Computed values

1. O4 Sc1 V1 [Cmcm], conduction-band electrons: HSE06 + SOC peak relaxation-time-normalized power factor at 300 K with S at least 100 μV K⁻¹ in absolute value 4.9 ×10¹⁰ W/(m K² s)
2. Be2 Ge1 La2 O7 [P-421m], at 600 kelvin: r²SCAN lattice thermal conductivity along the a axis within a single 100 nm grain 2.7 W/(m·K), grain-interior phonon thermal conductivity parallel to b at 100 nm grain size 2.7 W/(m·K), phonon thermal conductivity in the c direction inside one 100 nm grain 2.3 W/(m·K)
3. Ca1 F4 La2 S2 [I4/mmm]: r²SCAN r.m.s. amplitude of thermal vibration of F along the c-axis at T = 298 K 0.094 Å, u_rms of F perpendicular to c at 298 K 0.103 Å
4. defect chalcopyrite ZnGa2S4: r²SCAN (remark: signs depend on the cell's orientation) electro-optic coefficient r41 -2.50 pm/V, electro-optic coefficient r63 -2.44 pm/V, electro-optic coefficient r51 0.13 pm/V, electro-optic coefficient r13 0.12 pm/V
5. Ag1 La1 O1 S1 [P4/nmm]: r2SCAN + SOC intrinsic thermopower at 900 K with a scattering rate proportional to the density of states -929 μV K⁻¹
6. CuZnPdO4 [Imma]: HSE high-frequency dielectric constant 5.80, refractive index n 2.41, birefringence Δn 0.379, electronic zero-frequency reflectivity R(0) 0.171, electronic polarisability 11.2 Å³ per formula unit
7. Se4 Si1 Sn1 [P-42c]: r2SCAN+rVV10 and r2SCAN elastic constant C11 48.0 GPa, elastic constant C12 9.3 GPa, elastic constant C13 29.7 GPa, elastic constant C33 42.3 GPa, elastic constant C44 27.5 GPa, elastic constant C66 8.5 GPa
8. SrTa2O6 [P4/mmm], electrons: HSE06 + SOC thermopower at 600 K for a doping level of 1e+18 cm⁻³ -558 μV K⁻¹, thermopower at 600 K for a doping level of 1e+19 cm⁻³ -361 μV K⁻¹, thermopower at 600 K for a doping level of 1e+20 cm⁻³ -176 μV K⁻¹, thermopower at 600 K for a doping level of 1e+21 cm⁻³ -46 μV K⁻¹
9. Gd2 O2 Se1 [P-3m1]: r²SCAN F_vib(50 K) 44 meV per atom, F_vib(100 K) 41 meV per atom, F_vib(200 K) 27 meV per atom, F_vib(298 K) 3 meV per atom, F_vib(600 K) -111 meV per atom, F_vib(1000 K) -321 meV per atom
10. As4 Si1 Sn1 Zn2 [I-4], conduction-band electrons: HSE06 + SOC maximum power factor per unit relaxation time (PF/τ) at 300 K 12 ×10¹⁰ W/(m K² s), maximum power factor per unit relaxation time (PF/τ) at 600 K 44 ×10¹⁰ W/(m K² s), maximum power factor per unit relaxation time (PF/τ) at 900 K 83 ×10¹⁰ W/(m K² s)
11. Ag1 In1 Mg2 S4 [I-42m]: r²SCAN (remark: signs depend on the cell's orientation) electronic EO coefficient r63^el 0.76 pm/V, electronic EO coefficient r41^el 0.78 pm/V
12. rhombohedral perovskite CsGeI3: r²SCAN (remark: signs depend on the cell's orientation) second harmonic generation (SHG) coefficient d31 95.5 pm/V, second harmonic generation (SHG) coefficient d22 -67.6 pm/V, second harmonic generation (SHG) coefficient d33 42.7 pm/V
13. Zn2Sn2As3P [C2]: r2SCAN+rVV10 and r2SCAN largest longitudinal piezoelectric stress constant 0.08 C/m2, longitudinal piezoelectric d constant maximised over direction 0.7 pC/N, highest shear-mode piezoelectric charge coefficient 1.0 pC/N, hydrostatic piezoelectric strain coefficient (magnitude) 0.5 pC/N, maximum longitudinal piezoelectric voltage coefficient 5.0 mV m/N, highest thickness coupling coefficient k_t² 0.0 %
14. brookite (TiO2), conduction-band electrons: HSE06 + SOC maximum power factor per unit relaxation time (PF/τ) at 300 K 7.4 ×10¹⁰ W/(m K² s), maximum power factor per unit relaxation time (PF/τ) at 600 K 17 ×10¹⁰ W/(m K² s), maximum power factor per unit relaxation time (PF/τ) at 900 K 25 ×10¹⁰ W/(m K² s)
15. Ge3 Se2 Te1 [P21/m]: HSE06 + SOC intrinsic charge-carrier density (n_i, 300 K) 3.7e+15 cm^-3, intrinsic charge-carrier density (n_i, 600 K) 6.6e+17 cm^-3, intrinsic charge-carrier density (n_i, 900 K) 5e+18 cm^-3
16. C8H14O12Sr2 [P21/c]: r2SCAN+rVV10 average self-force constant of Sr 126 N/m, average self-force constant of H 247 N/m, average self-force constant of C 826 N/m, average self-force constant of O 456 N/m
17. TaSbF10 [P-1]: r2SCAN+rVV10 root-mean-square displacement of Ta along one axis at 298 K 0.116 Å, root-mean-square displacement of Sb along one axis at 298 K 0.113 Å, root-mean-square displacement of F along one axis at 298 K 0.158 Å
18. alpha-Zr2O(PO4)2 [C2/m]: r²SCAN Zr-projected mean phonon frequency 233 cm⁻¹, P-projected mean phonon frequency 652 cm⁻¹, O-projected mean phonon frequency 502 cm⁻¹
19. K2Te3 [Pnma]: r2SCAN+rVV10 K-projected mean phonon frequency 103 cm⁻¹, Te-projected mean phonon frequency 81 cm⁻¹
20. Ca3 In1 N3 [Cmcm]: HSE high-frequency dielectric constant 6.21, refractive index n 2.49, birefringence Δn 0.514, electronic zero-frequency reflectivity R(0) 0.183, electronic polarisability 18.1 Å³ per formula unit
21. beta-Li3TaO4 [C2/c], electrons: r2SCAN + SOC thermopower at 600 K for a doping level of 1e+18 cm⁻³ -762 μV K⁻¹, thermopower at 600 K for a doping level of 1e+19 cm⁻³ -563 μV K⁻¹, thermopower at 600 K for a doping level of 1e+20 cm⁻³ -367 μV K⁻¹, thermopower at 600 K for a doping level of 1e+21 cm⁻³ -184 μV K⁻¹
22. Ca3 N2 [C2/m], at 300 kelvin: r²SCAN κ_ph 3.0 W/(m·K), isotopically pure κ_ph 3.0 W/(m·K), lattice thermal conductivity at a grain size of 100 nm 2.6 W/(m·K), phonon thermal diffusivity 1.4 mm²/s, ρc_v 2.08 MJ/(m³ K), heat-capacity-weighted anharmonic linewidth (% of frequency) 4.2
23. Rb2KCoF6 [C2/m]: r2SCAN+U and HSE06 (remark: has imaginary modes) ε_s 7.5
24. B3 H12 Y1 [Fm-3c]: r²SCAN maximum phonon frequency 2444 cm⁻¹, average phonon frequency 1127 cm⁻¹, Debye temperature from the mean phonon frequency 2162 K, largest phonon DOS gap 985 cm⁻¹, zero-point energy 209.6 meV per atom, specific heat c_v at 298 K 1.11 J/(g K)
25. Al2 B28 Zn1 [P1], conduction-band electrons: HSE06 + SOC thermopower at 300 K for a doping level of 1e+18 cm⁻³ -542 μV K⁻¹, thermopower at 300 K for a doping level of 1e+19 cm⁻³ -345 μV K⁻¹, thermopower at 300 K for a doping level of 1e+20 cm⁻³ -162 μV K⁻¹, thermopower at 300 K for a doping level of 1e+21 cm⁻³ -36 μV K⁻¹
26. O4 Pt1 V1 [I41md]: r²SCAN V/N 10.3 Å3/atom
27. Cs2 Pt3 Se4 [Fmmm], conduction-band electrons: HSE06 + SOC thermopower at 300 K for a doping level of 1e+18 cm⁻³ -615 μV K⁻¹, thermopower at 300 K for a doping level of 1e+19 cm⁻³ -418 μV K⁻¹, thermopower at 300 K for a doping level of 1e+20 cm⁻³ -235 μV K⁻¹, thermopower at 300 K for a doping level of 1e+21 cm⁻³ -83 μV K⁻¹
28. Ba1 Bi2 Ga2 O7 [C2]: r²SCAN average self-force constant of Ba 81 N/m, average self-force constant of Bi 301 N/m, average self-force constant of Ga 373 N/m, average self-force constant of O 201 N/m
29. O4 Pd1 Y2 [Pbca], at 300 kelvin: r²SCAN κ_ph 8.4 W/(m·K), isotopically pure κ_ph 8.5 W/(m·K), lattice thermal conductivity at a grain size of 100 nm 6.3 W/(m·K), phonon thermal diffusivity 3.3 mm²/s, ρc_v 2.53 MJ/(m³ K), heat-capacity-weighted anharmonic linewidth (% of frequency) 1.9
30. BaMnGe [P4/nmm]: r²SCAN (remark: without LO-TO splitting) ω_max(Γ) 200 cm⁻¹
31. YAgS2 [P3m1], holes: r2SCAN + SOC thermopower at 600 K for a doping level of 1e+18 cm⁻³ 723 μV K⁻¹, thermopower at 600 K for a doping level of 1e+19 cm⁻³ 525 μV K⁻¹, thermopower at 600 K for a doping level of 1e+20 cm⁻³ 328 μV K⁻¹, thermopower at 600 K for a doping level of 1e+21 cm⁻³ 142 μV K⁻¹
32. ThNI [P4/nmm], at 600 K: r2SCAN+rVV10 a-axis lattice thermal conductivity 5.8 W/(m·K), κ_ph ∥ b 5.8 W/(m·K), κ_L along c 0.53 W/(m·K)